Computed values

crystal; space group; system; method; remark; result
Mo(NH2)(PF3)5* → Mo(PF3)5* + NH2* on the Mo/N-terminated β-Mo2N(001) surface; -; -; rev-vdW-DF2; "this method missed its lab check; further bonds break past the saddle"; activation energy (E_a) relative to the adsorbed reactant state 0.51 eV
a free-standing (101) film of 3 cation layers cut from tetragonal (P42/nmc) HfO2; -; indexed on a 3.6 × 3.6 × 5.2 Å cell, with 4 H2O taken up on each face per 45 Å² cell; LDA on r2SCAN+rVV10 geometries; "the same calculation in r2SCAN+rVV10 missed its lab check; the bare film is only metastable; it may have no barrier to the lower form; only metastable"; E_ads per H2O on the clean slab (negative if exothermic) -1.494 eV
amorphous gallium-zinc oxide (1:1 Ga:Zn); -; "Ga atom (bonded to 4 O; 2.30 Å from the defect) at interstitial H (charge +1; as a hydroxyl; nearest metals Ga at 2.3 Å, Zn at 2.4 Å, Zn at 2.5 Å, Ga at 2.7 Å and Ga at 2.8 Å)"; r²SCAN; "such values missed their lab check; a learned potential made the glass; the sign means little, as η is near 1"; "⁷¹Ga NMR quadrupolar coupling parameter C_Q 12.9 MHz; EFG asymmetry parameter η 0.95"
pristine TiN(100); -; "surface Ti atom (bonded to 5 N, and to F of the adsorbate; 0.2 Å above the adsorbate-free surface's top heavy atom; one of 3 alike) beside reacted SF4 (split into FS (on Ti) and 3 × F (on Ti)), surface concentration Γ = 0.86 nm⁻²"; PBEsol ΔSCF on r2SCAN+rVV10 geometries; "its lab check passed, but had no case like this; other products may be lower"; binding energy offset of the titanium 2p3/2 photoemission peak from the substrate's own peak 0.87 eV
amorphous In-Ga oxide (In:Ga = 1:5); -; "In atom (bonded to 6 O; 3.76 Å from the defect) at an O vacancy (charge +2; the missing O was bonded to 1 In and 2 Ga; nearest metals Ga at 2.1 Å, In at 2.3 Å, Ga at 3.1 Å, Ga at 3.5 Å and In at 3.6 Å)"; HSE06 on r2SCAN geometries; "such values missed their lab check, which had only other elements; a learned potential made the glass"; indium-115 quadrupolar coupling C_Q 389 MHz
initially bare NbN(100), after adsorbing 10.3 H per nm²; -; 0.78 nm² cell; rev-vdW-DF2//r2SCAN+rVV10; a rebuilt layer, which a real surface needn't reach; "electron work function 4.36 eV; ΔΦ relative to the unmodified surface 0.80 eV"
a free-standing (101) film of 6 cation layers cut from tetragonal (P42/nmc) ZrO2; -; indexed on a 3.6 × 3.6 × 5.2 Å cell, bare, doped with 1 Ce for Zr per 45 Å² cell, dopants in the second cation layer; r2SCAN+rVV10; this method missed its lab check; Ce segregation energy relative to the film center, negative when favorable -0.024 eV per Ce
slab model of the antipolar orthorhombic Pbca ZrO2 (210) surface (free-standing, 3 cation layers); -; Miller indices referred to a 10.1 × 5.3 × 5.1 Å cell, clean surface; r2SCAN+rVV10; "not checked against measurements; it may have no barrier to the lower form; only metastable"; excess energy over the most stable geometry identified for the same slab 201 meV per cation
on W(110), the step W(cyclo-CCHCHCHCH)(a) → W(a) + cyclo-CCHCHCHCH(a); -; -; harmonic transition-state theory on optB88-vdW//rev-vdW-DF2; "the same calculation in rev-vdW-DF2 missed its lab check on barriers; an adsorbate's ring lies on the surface, and has nearly left its metal; no saddle, and the path may rise further"; "log10(k_f/s⁻¹) at 200 °C 7.8; log10(k_f/s⁻¹) at 300 °C 8.6; log10(k_f/s⁻¹) at 400 °C 9.1"
cubic zirconium mononitride; Fm-3m, no. 225; La diffusing by the vacancy mechanism, substitutional on the Zr site, paired with a Zr vacancy, chemical potentials limited by the elemental phases or spontaneous vacancy formation, competing compounds neglected; PBEsol on r2SCAN geometries; "the same calculation in r2SCAN missed its lab check; diffusion in real samples may be far faster"; "diffusion activation energy at the equilibrium vacancy concentration under Zr-rich conditions 7.27 eV; diffusion activation energy at the equilibrium vacancy concentration under N-rich conditions 4.30 eV"
γ-InSe (R3m) with As on 3.12% of the Se sites (5.3×10²⁰ cm⁻³); -; bulk layered crystal, periodic array of neutral dopants, site beside 3 In (in its layer's lower half, along z), at the undoped r2SCAN+rVV10 lattice, site symmetry 3m, no spin-orbit coupling; LAK on r2SCAN+rVV10 geometries; "not checked against measurements; another form is close in energy, and other methods may prefer it"; "Fermi level depth below the valence band maximum (undoped host, rigid-band approximation, same hole concentration) 0.310 eV; DOS at the Fermi level in the rigid-band approximation (undoped host, same hole density) 2.9e+21 per eV per cm³"
gaseous VH(vinyl)3; -; name: hydridotrivinylvanadium; binary-encounter-Bethe (BEB) theory on Hartree-Fock orbitals with an ωB97M-V threshold; not checked against measurements; "Maxwellian-averaged ionization rate coefficient at an electron temperature of 2 eV 6.5e-16 m³/s; Maxwellian-averaged ionization rate coefficient at an electron temperature of 3 eV 4.7e-15 m³/s; Maxwellian-averaged ionization rate coefficient at an electron temperature of 5 eV 2.8e-14 m³/s; Maxwellian-averaged ionization rate coefficient at an electron temperature of 10 eV 1.3e-13 m³/s"
amorphous Ga-Zn oxide (Ga:Zn = 1:2); -; O atom (neighbours Ga at 1.78 Å (which has 4 O), Ga at 1.80 Å (4 O), Zn at 2.44 Å (5 O)), defect-free, quenched sample 7, rearranged to a lower form, 1 eV broadening, energy scale calibrated to ZnO's measured peak; LAK with a full core hole on r2SCAN geometries; "not checked against measurements; a learned potential made the glass"; "O K-edge XANES peak height (absolute cross section, peak 1 of 3) 0.82 Mb; O K-edge absorption cross section at the 2nd of 3 peaks 0.83 Mb; peak absorption cross section σ_peak at the oxygen K edge (3rd peak out of 3) 0.60 Mb"
alpha-quartz silicon dioxide; -; Tc on the Si site, charge -1, spin 2, about C2 symmetry, nucleus: Tc with 4 O at 1.93 to 1.97 Å, part of the defect and with the most spin; PBEsol on HSE06 geometries; "transition-metal guests' couplings missed their lab check; the orbital term is left out, and may be large"; "⁹⁹Tc Fermi-contact hyperfine constant 31.7 MHz; ⁹⁹Tc dipolar hyperfine constant b (A∥ = a + 2b) 13.2 MHz"
diamond cubic Si; Fd-3m; Sb on Si's site next to Te on Si's site, charge 0, spin 1/2, about C3v symmetry, nucleus: Sb with 3 Si at 2.54 Å and 1 Te at 3.25 Å, part of the defect, 4.05 Å from the atom with the most spin; HSE; "the cell is far too small for this state; rough, as it's sensitive to the k-mesh; the isotropic part lacks core polarization"; "¹²¹Sb isotropic hyperfine parameter a -14.6 MHz; ¹²¹Sb dipolar hyperfine coupling T (A∥ = a_iso + 2T) 1.83 MHz"
In-Ga-Zn oxide (amorphous, 1:1:4 metal atomic ratio); -; "In atom (neighbours O at 2.10, 2.11, 2.12, 2.18 and 2.19 Å; nearest metal Zn at 3.03 Å; 5.19 Å from the defect) at an O vacancy with one H 2.5 Å away (charge 0; as H on metal; the missing O was bonded to 1 In, 1 Ga and 2 Zn; the metals nearest to the vacant site are Ga at 1.8 Å, Zn at 2.1 Å, In at 2.4 Å, Zn at 2.5 Å and Ga at 3.3 Å)"; LAK on r2SCAN geometries; "a learned potential made the glass; this form is never the stable one in HSE06"; "s-orbital spin population in the atom's PAW sphere 0.001 electrons; p-orbital spin population in the atom's PAW sphere 0.001 electrons; n_d↑ − n_d↓ in the atom's PAW sphere 0.001 electrons"
In-Ga-Zn oxide (amorphous, 1:1:2 metal atomic ratio); -; "O atom (bonded to 2 Ga and 1 Zn; 3.07 Å from the defect) at interstitial H (charge -1; as H on metal; nearest metals Zn at 1.6 Å, Ga at 1.7 Å, Ga at 3.5 Å, In at 3.5 Å and In at 3.6 Å)"; LAK on r2SCAN geometries; "such values missed their lab check; a learned potential made the glass; usually not the lowest form at this charge"; ¹⁷O QCC (C_Q) 5.17 MHz
FeSi-type ruthenium monosilicide; P213, no. 198; Au at an interstitial site; DD-RSH-CAM; "a lower state may be missing; a charge may not be stable; this method missed its lab check"; maximum stable charge state, q_max 1 e
Al(CH3CH(CH2)CH3)3 adsorbed on Al-terminated RuAl(100) precovered with 3.7 Cl per nm²; -; 1.61 nm² cell; RPBE//rev-vdW-DF2; the same calculation in rev-vdW-DF2 missed its lab check on clean surfaces; "adsorption energy ΔE_ads (exothermic negative) 0.77 eV; ΔΔE_ads vs. clean surface (positive = weaker binding) 0.57 eV"
added Y atom in a-Ni50Ta50; -; largest-void insertion with ionic relaxation, mean of the per-site values; r²SCAN; a learned potential made the glass; "q_Bader(Y) at the lowest-barrier saddle point 1.33 e; atoms-in-molecules (AIM) volume of Y at the saddle of the easiest diffusion jump 13.9 Å³; magnetic moment of Y at the saddle point of the jump with the lowest migration barrier 0 μ_B; d_NN(Y) at the saddle point of the lowest-barrier hop 2.54 angstrom"
θ-Al2O3; C2/m; N on O's site next to interstitial H, charge +1, spin 1/2, on the O site with 3 Al at a mean 1.79 Å, about C1 symmetry, nucleus: Al with 3 O at 1.72 to 1.85 Å and 1 N at 1.82 Å, 1.82 Å from the atom with the most spin; DD-PBE0 on HSE06 geometries; this charge is never the stable one; "²⁷Al nuclear quadrupole coupling constant (NQCC) 13.4 MHz; site spin magnetisation (Voronoi-cell integration) 0.005 electrons"
amorphous In-Ga oxide (In:Ga = 1:1); -; "O atom (of a hydroxyl; neighbours In at 2.22 Å (which has 5 O), In at 2.23 Å (5 O), In at 2.23 Å (6 O); H at 1.019 Å; 1.02 Å from the defect) at interstitial H (charge +1; as a hydroxyl; nearest metals Ga at 2.4 Å, In at 2.6 Å, In at 2.6 Å, In at 2.7 Å and In at 2.9 Å), 1 eV broadening, energy scale calibrated to ZnO's measured peak"; r2SCAN with a full core hole; "not checked against measurements; a learned potential made the glass"; "O K-edge XANES peak height (absolute cross section, peak 1 of 3) 0.88 Mb; O K-edge absorption cross section at the 2nd of 3 peaks 1.20 Mb; peak absorption cross section σ_peak at the oxygen K edge (3rd peak out of 3) 0.42 Mb"
initially unpassivated GaAs(110) with hydrogen adsorbed to an areal density of 17.7 atoms/nm²; -; reaction 1/2 H2(g) → H(surface), simulation cell with a 1.35 nm² cross-section parallel to the surface; rev-vdW-DF2//r2SCAN+rVV10; "r2SCAN+rVV10 missed its lab check on metals; a rebuilt layer, which a real surface needn't reach"; "mean energy of reaction for building up this coverage from zero 0.16 eV; incremental reaction energy, averaged from 13.3 per nm² up to this coverage 0.40 eV"
adsorbate-free Ru(0001); -; "C atom (in C6H18N3Ti; bonded to 3 H and N; C-N 1.44 Å) of the adsorbed product of the step Ti(NMe2)4 → Ti(NMe2)3* + NMe2*, surface concentration Γ = 0.99 nm⁻²"; PBEsol ΔSCF on r2SCAN+rVV10 geometries; "not checked against measurements; the product may have lower forms; the hole is probably overscreened in this small cell"; core-level C 1s binding-energy shift (relative to C bonded to 3 H and N in gaseous Ti(NMe2)4, a mean over 8 such atoms, after adding the adsorbate-free surface's work function) -0.17 eV
Si substituted at the Ti position in non-crystalline Ru50Ti50; -; averaged over sites; RPBE on r2SCAN geometries; "not checked against measurements; a learned potential made the glass; only 1 site gave a value"; substitutional energy with respect to bulk silicon and bulk titanium -0.46 eV
In-Ga-Zn oxide (amorphous, 5:1:3 metal atomic ratio); -; "O atom (neighbours Zn at 1.89 Å (which has 4 O), Zn at 2.01 Å (4 O), Zn at 2.02 Å (4 O), In at 2.31 Å (5 O); 3.3 Å from the defect) at an O vacancy (charge +2; the missing O was bonded to 2 In and 2 Zn; nearest metals In at 2.1 Å, Zn at 2.4 Å, In at 2.5 Å, Zn at 2.7 Å and Zn at 2.9 Å)"; LAK ΔSCF on r2SCAN geometries; "not checked against measurements; a learned potential made the glass; includes a lasting rearrangement of the glass; without the cell's charged background, about 0.2 eV higher per unit of positive charge"; O 1s binding energy relative to the average for oxygen in the defect-free film -0.28 eV
adsorbate-free Mo(110); -; band of the antisymmetric Mo-O stretch of O bonded to C and three Mo (one mode per cell) at the reacting site before the step OMe* → O* + CH3* (earlier: OMe is adsorbed alone), cell covering 1.1 square nanometres; rev-vdW-DF2; -; average bond length for the stretching mode 2.218 angstrom
the reaction Al(CH3)2Cl* → Al(CH3)Cl* + CH3* on Al-terminated γ-TiAl(110) precovered with 17.5 Al per nm²; -; 1.37 nm² cell; RPBE//rev-vdW-DF2; "an adsorbed state may be short-lived; the barrier may be too high, as the path starts above the reactants' lowest state"; activation energy (E_a) relative to the adsorbed reactant state 0.69 eV
anatase TiO2 co-doped with 1 Zn substituting for Ti and 2 interstitial H per 16 formula units; -; most stable of the configurations tested, unstressed, P1 space group, axes in the ideal anatase setting with a ≤ b; GGA-PBEsol; not checked against measurements; "cell length a 3.765 angstrom; cell parameter along the b axis 3.769 angstrom; unit-cell dimension c 9.644 angstrom; V/Z 34.21 Å³; largest cell-angle deviation Δθ_max from 90° 0.2 degrees"
orthorhombic zirconium disilicide; Cmcm, no. 63; randomly distributed F_Si substitutional defects, Si-site fraction 9%, overall site fraction 5.9/100; GGA-PBEsol; many defects may have changed form on relaxing; N(E_F) 0.29 states/(eV atom)
thermal ALD of TiSi2 on Si-terminated C49-TiSi2(021) (axes a < c < b) from TiF4, then Si3H8; -; doses: 10 Pa for 2 s then 100 Pa for 10 s, with 5 s purges; a mean-field microkinetic model on r2SCAN+rVV10//rev-vdW-DF2 (worse than guessing on published processes); "this model missed its lab check; some by-products' volatility is assumed; a dose's limit may be the assumed depth at some temperatures"; minimum temperature of the ALD window, scanned from 50 to 400 °C 225 °C
bimolecular gas-phase exchange Al(CH3)2Cl + BBr3 → Al(CH3)BrCl + BBr2CH3; -; -; ωB97M-V//ωB97X-D3(BJ); not checked against measurements; "enthalpy change from reactants to products at 298 K -107.0 kJ/mol; Δ_rG(100 °C, 1 bar) -110.7 kJ/mol; Δ_rG(200 °C, 1 bar) -111.6 kJ/mol; Δ_rG(300 °C, 1 bar) -112.4 kJ/mol; Δ_rG(400 °C, 1 bar) -113.1 kJ/mol"